Within DFT-PBEsol, a slab cut parallel to the (0001) plane of Ti<sub>3</sub>W<sub>4</sub> (~13 Å thick ({111} of the parent cubic lattice), outermost W replaced by Ta) is found to have a work function of 3.89 eV.
Within DFT (r2SCAN), a Ru-for-Pd substitution in FeSi-type PdAl (substitution level 1/16) is found to have a substitution energy of 0.93 eV.
Within hybrid DFT (HSE06), the (001) surface of ZrNb2Mo2 in Cmcm (4.7 Å film) is found to have a work function of 4.36 eV.
PrNi<sub>5</sub> in P6/mmm was studied in DFT-PBEsol, where its density of states within about 0.4 eV of the Fermi level equals 2.015 states/eV per atom, its spin polarisation near the Fermi level equals 69.36 % and its largest spin moment on one atom equals 1.710 μB.
Within hybrid DFT (HSE06), the (11-20) surface plane of TlTaF<sub>6</sub> in R-3m (film thickness 11.6 Å) (remark: doubtful: it includes the strain energy of another functional's geometry) is found to have a surface energy of 0.04 J/m².
A Pt-for-Pd substitution in CoPdZn<sub>6</sub> in P4/mmm (substitution level 1/4) was studied in PBEsol+DMFT, where its largest lasting moment of a d shell in the paramagnet equals 0.354 μB and its largest instantaneous moment of a d shell equals 1.326 μB.
Within DFT (LDA), the (100) surface plane of YAu<sub>2</sub>Ga<sub>2</sub> in I4/mmm (film thickness 7.9 Å) is found to have a work function of 4.20 eV.
The (110) surface of SrLa2 in I4/mmm (5.3 Å film) was studied in hybrid DFT (HSE06), where its work function equals 2.51 eV.
Within hybrid DFT (HSE06), a Mg-for-Ta substitution in TaS<sub>2</sub> in R-3m (substitution level 1/8) (remark: doubtful: it includes the strain energy of another functional's geometry) is found to have a substitution energy of 0.49 eV.
Within DFT-PBEsol, a Ni-for-Pt substitution (11-fold site) in Pt<sub>2</sub>Si in P-62m (x_Ni = 8.33%) is found to have a density of states within about 0.4 eV of the Fermi level of 0.225 states/eV per atom.
Within RS-DDH, Ba<sub>4</sub>SbBr<sub>5</sub> in C2/m is found to have a computed widest gap near the Fermi level of 3.065 eV and a computed gap between filled and empty levels of 3.065 eV.
Within DFT (LDA), the (11-20) surface plane of Mg<sub>2</sub>Ti<sub>4</sub>CN in P-3m1 (film thickness 7.6 Å) is found to have a density of states within about 0.2 eV of the Fermi level of 0.937 states/eV per atom.
Within DFT (r2SCAN), the (010) surface plane of Cu<sub>2</sub>GeO<sub>3</sub> in Cc (film thickness 15.9 Å) (remark: doubtful: the cells may differ in a second way, such as a distortion that only some of them made, so their differences needn't come from the stated change) is found to have an electron affinity of 5.37 eV.
Within PET-OMat-S (machine-learned potential), YScCSe in P6<sub>3</sub>mc is found to have a lowest optical phonon at the zone centre (negative if imaginary) of 76.10 cm⁻¹.
Within LC-ωPBE, a Ta-for-W substitution in Rb<sub>3</sub>NaW<sub>2</sub>O<sub>8</sub> in P-3m1 (substitution level 1/6) is found to have a net spin moment of the cell of 1 μB.
In<sub>2</sub>SbSe in P4/mmm was studied in MACE-MPA-0 (machine-learned potential), where its elastic constant C44 equals 17.81 GPa, its Poisson's ratio (Hill average) equals 0.296, its longitudinal speed of sound in a polycrystal equals 3.384 km/s, its transverse speed of sound in a polycrystal equals 1.821 km/s and its elastic Debye temperature equals 201.3 K.
The (001) surface plane of Y<sub>6</sub>NiBr<sub>10</sub> in P-1 (film thickness 8.3 Å) was studied in hybrid DFT (HSE06), where its electron affinity equals 3.01 eV.
Within DFT (r2SCAN), the (0001) surface plane of heazlewoodite (Ni<sub>3</sub>S<sub>2</sub>) (film thickness 9.3 Å) is found to have a work function of 5.36 eV.
An Au-for-Al substitution in Cu<sub>3</sub>Al in Pmmn (substitution level 1/8) was studied in r2SCAN+SOC, where its density of states within about 0.4 eV of the Fermi level equals 0.293 states/eV per atom.
Within mBEEF, a Mo-for-Ta substitution (site 2 of 3) in TiTa<sub>5</sub>C<sub>3</sub> in R3 (substitution level 1/20) (remark: doubtful: it includes the strain energy of another functional's geometry) is found to have a substitution energy of 0.61 eV.
Within HSEsol, La<sub>2</sub>AuZn<sub>4</sub>Al<sub>3</sub> in P-4m2 is found to have a density of states within about 0.4 eV of the Fermi level of 0.397 states/eV per atom.
Within DFT (r2SCAN), the (11-20) surface plane of In<sub>4</sub>PAsSb<sub>2</sub> in P3m1 (film thickness 11.0 Å) is found to have a mean distance to the nearest neighbour of 2.662 Å, a distance between the film's outermost nuclei of 9.827 Å and a shortest distance between two atoms of 2.492 Å.
Within SevenNet-l3i5 (machine-learned potential), Co<sub>8</sub>SiGe<sub>3</sub> in Pm is found to have an energy of mixing from Co2Si and Co2Ge in the Pnma structure of 4.764 meV/atom.
Within DFT (r2SCAN), Mg substituting for Ge in pyrite-type GeN2 in Pa-3 (6.25% Mg) is found to have a lattice constant a of 4.699 Å, a mean distance from the doped site to its 6 nearest neighbours of 2.095 Å and a change in volume per atom of 1.037 %.